When Sr2NbO4 (I4/mmm) (+2% uniaxial strain along [110]) is calculated with vdW-DF-cx, the softest optical mode frequency at q = 0 (negative if unstable) is 88.79 cm⁻¹.
We ran PET-MAD-S 1.6 (machine-learned potential) on In2Ga2PSb3 (Cm) (at 3 GPa) and found that its softest optical mode frequency at q = 0 (negative if unstable) is 39.20 cm⁻¹.
When ZnAgCdPt (P4mm) is calculated with PET-MAD-S 1.6 (machine-learned potential), the softest optical mode frequency at q = 0 (negative if unstable) is 59.31 cm⁻¹.
When ordered Mg₀.₇₅Zn₀.₂₅Te (I4̄2m) is calculated with DFT (r2SCAN), the softest optical mode frequency at q = 0 (negative if unstable) is 58.05 cm⁻¹, the mean high-frequency relative permittivity is 5.545, the static refractive index n(0) averaged over directions is 2.355 and the birefringence (ne − no) is 0.002.
When Zn₂Co₂Ge (P3̄m1) (-2.4% strain applied along the [112̄0] axis) is calculated with optPBE-vdW, the softest optical mode frequency at q = 0 (negative if unstable) is 111.1 cm⁻¹.
We ran DFT (PBEsol) on bismuth oxytelluride (I4/mmm) ((001) plane strained biaxially by +1.6%) and found that its softest optical mode frequency at q = 0 (negative if unstable) is 36.61 cm⁻¹.
When Ag₃SO₄F (P4̄3m) (P = 8 GPa) is calculated with DFT (PBEsol), the softest optical mode frequency at q = 0 (negative if unstable) is -39.18 cm⁻¹.
We ran PET-OMAD-S (machine-learned potential) on InPS₃ (Immm) and found that its softest optical mode frequency at q = 0 (negative if unstable) is 15.19 cm⁻¹.